Simulation summary

compound & space group & system & theory & remark & result & experiment \\
\hline
BaHfAs2 & No. 12 & - & r²SCAN+rVV10 & - & V/N 26.2 A^3/atom & - \\
Pb3SnS4 & No. 25 & neutral interstitial tin (Sn_i), 32-atom cell, from the pure elements & vdW-DF-cx & doubtful: it includes the strain energy of another functional's geometry & formation energy 3.23 eV & - \\
La3Cu2BiO8 & P4mm & - & r2SCAN & doubtful: the average over energy may be far from the value at the Fermi level itself, and can even change the other way & DOS within ~0.4 eV of E_F 0.169 states/eV per atom & - \\
Ir4Rh4Ni(100) surface & No. 139 & 8.0 Å film & HSE06 & - & workfunction 4.54 eV & - \\
CaMnAsH & No. 129 & - & PBEsol+SOC & - & DOS within ~0.2 eV of E_F 0.365 states/eV per atom; largest atomic spin magnetic moment 1.794 Bohr magnetons; magnitude of the largest atomic orbital magnetic moment 0.028 Bohr magnetons & - \\
Cr2Te2BrI & - & lead-on-chromium substitution (Pb_Cr) (next to 2 Br and 4 Te) in a sheet, 1 in 12 & PBEsol & - & cell parameter a 3.841 angstrom; unit cell dimension b 5.358 angstrom; thickness between the outermost atoms 6.468 angstrom; mean dopant–neighbour distance over the 6 closest atoms 3.106 angstrom; relative variation of the area per atom 1.850 % & - \\
Pt2Te3 & C2/m & Mg substituting for Pt (next to 3 Pt and 3 Te), 1 in 12 & TM & - & DOS within ~0.4 eV of E_F 0.368 states/eV per atom & - \\
CoCu5Al & I4mm & - & r2SCAN & - & cell parameter a 2.590 angstrom; c 24.70 angstrom; ρ 8.093 g cm⁻³; average nearest-neighbour interatomic distance 2.534 angstrom; minimum interatomic distance 2.508 angstrom & - \\
HfZrTa2Si2 & I4mm & (100) surface, 9.5 Å film & r2SCAN & - & surface energy σ 2.58 J/m^2 & - \\
Ti2Mo6CN3 & C2 & O substituting for N (next to 6 Mo), 1 in 9 & LDA & - & DOS within ~0.4 eV of E_F 0.493 states/eV per atom & - \\
orthorhombic ZnSiN2 & Pna21 & B substituting for Zn, 1 in 8 & r2SCAN & - & total spin moment m_s of the cell 1 Bohr magnetons; largest atomic spin magnetic moment 0.089 Bohr magnetons & - \\
Cd2HgTe3 & Imm2 & (010) surface, 6.9 Å film & LDA & - & calculated band gap 1.17 eV & - \\
Sr3Zn8Ga3 & No. 2 & neutral zinc vacancy defect (Vac_Zn) (8-fold site), 28-atom cell, from the pure elements & PET-MAD-S 1.6 (machine-learned potential) & doubtful: a label or description may not fit the structure that was computed & formation energy 0.94 eV & - \\
Ta3NbW3 & No. 38 & - & PET-MAD-S 1.6 (machine-learned potential) & - & B_0 167 GPa & - \\
Sc2AuAl3 & P63/mmc & - & PBEsol & - & second-order elastic constant C33 212.2 GPa; second-order elastic constant C44 67.32 GPa; Poisson's ratio (Voigt–Reuss–Hill average) 0.231; speed of sound (longitudinal, polycrystalline) 5.870 km/s; transverse sound velocity v_t of the polycrystalline aggregate 3.472 km/s; Debye temperature (elastic) 440.5 K & - \\
PtPd2Al(101) surface & No. 140 & 4.4 Å film & r2SCAN & - & surface energy σ 1.64 J/m^2 & - \\
Mo3Ni & No. 223 & cobalt-on-nickel substitution (Co_Ni), 1 in 8 & r²SCAN+rVV10 & - & energy of substitution 0.41 eV & - \\
Mo3S4 & No. 148 & - & r2SCAN & - & cell parameter a 9.238 angstrom; c 10.98 angstrom & a = 9.2, c = 10.88 Å (α) \\
SnZrBr6 & No. 148 & - & HISS & - & calculated band gap 2.84 eV & - \\
La8AsTe4S3 & No. 166 & neutral antisite tellurium on the sulfur sublattice (Te_S), 32-atom cell & r2SCAN & - & DOS within ~0.4 eV of E_F 0.472 states/eV per atom & - \\
SiSe & Cmc21 & sheet, 1 layer & HSE06+D3 & doubtful & CBM depth below vacuum 4.14 eV & - \\
Ti2Ge & No. 129 & zirconium-on-titanium substitution (Zr_Ti) (5-fold site), 1 in 16 & AM05 & - & DOS within ~0.4 eV of E_F 0.874 states/eV per atom & - \\
WMoPt2 & P4/mmm & neutral Pt vacancy, 32-atom cell & HSE06 & doubtful: the average over energy may be far from the value at the Fermi level itself, and can even change the other way & DOS within ~0.4 eV of E_F 0.514 states/eV per atom & - \\
Hf3Nb2Mo3C4 & No. 156 & tantalum-on-niobium substitution (Ta_Nb) (next to 3 Hf, 3 Mo and 6 Nb), 25% Ta & HSE06 & - & DOS within ~0.4 eV of E_F 0.530 states/eV per atom & - \\